Compound & Space group & Case & Theory & Density of states at the Fermi level [states/(eV atom)] \\
\hline
orthorhombic NiSi & Pnma & freestanding 2.04-nm-diameter nanowire oriented along the [010] direction, 92 atoms per unit cell, composition Ni$_{46}$Si$_{46}$ & RPBE on rescaled r2SCAN geometries & 0.459 \\